DFT results

FTl [Pbcm] / G0W0 with spin-orbit coupling / theoretical VBM–CBM gap 4.60 eV
ilmenite-type O3SnTi / hybrid DFT (HSE06) / theoretical minimum direct band gap 2.35 eV
O16S5Sr [P1] / hybrid DFT (HSE06) / theoretical minimum direct band gap 7.08 eV
ClGa3Te4 [Cm] / r2SCAN+rVV10 / electron effective mass m* 0.30 m_0
IMn2Sb [R-3m] / r2SCAN+rVV10 / electron DOS mass 0.68 m_0 / m*e along the lightest axis 0.29 m_0 / heaviest principal electron mass 0.34 m_0 / energy of the next band above the CBM at the same k-point, relative to the CBM 0.85 eV / m*_DOS,h 1.93 m_0 / lowest hole effective mass in any crystal direction 0.57 m_0
antifluorite K2O [Fm-3m] / r2SCAN, averaged at 300 K / avg. mh* 5.517 m_0
GaPd2Si [Fm-3m] / isotropic Eliashberg theory in r2SCAN / Tc (iso. Eliashberg, r2SCAN) 5.1 K
F3Li3MnO [P4/nmm] / r2SCAN+U / V/N 9.1 Å^3/atom
AgAsHg2I2 [I-42d] / r2SCAN+D4 / net magnetization 0.00 Bohr magnetons per atom
Sm2Te3 [Pnma], temperature: 300 / Boltzmann equation in r2SCAN / mean κ_lat at T = 300 K obtained by solving the phonon Boltzmann equation with r2SCAN force constants 1.69 W m⁻¹ K⁻¹ / lowest directional κL at 300 K (r2SCAN) 1.39 W m⁻¹ K⁻¹ / maximum-to-minimum directional phonon thermal conductivity ratio at 300 K from the r²SCAN functional 1.6 / mean phonon Γ/ω (r2SCAN, 300 K) 1.2 % / wave-like tunneling fraction of the lattice thermal conductivity at 300 K from the Boltzmann transport equation with r2SCAN 11 %
Cs2LiAlBr6 [Fm-3m] / DFT (LDA) / 1/α at 30.4 nm (TDDFT) 106.1 nm / 1/α at 58.4 nm (TDDFT) 14.1 nm / TDDFT reflectance at 30.4 nm 0.44 % / TDDFT reflectance at 58.4 nm 9.8 % / ratio of the absorption depth at 30.4 nm to that at 58.4 nm 7.5
BeF2 [I-43m] / DFT (r2SCAN) / optical permittivity ε_opt 1.54
PtSbS [Pca21] / DFT (r2SCAN) / V/N 20.9 Å^3/atom
cotunnite (Cl2Pb), temperature: 300, carriers: holes, doping: 19 / r2SCAN's bands with HSE06's correction to the gap (with spin-orbit coupling) / theoretical band gap with SOC 4.08 eV [measured: band gap 4.86 eV (orthorhombic, 5 K, from n=1 and n=2 excitons, assumed hydrogenic, exciton series)]
RbKSe [F-43m] / r2SCAN+rVV10 / volumetric mass density 2.83 g/cm³ / E_coh 2.75 eV atom⁻¹
AcCsGeTe4 [P2_1] / DFT (r2SCAN) / enthalpy of formation -1.10 eV atom⁻¹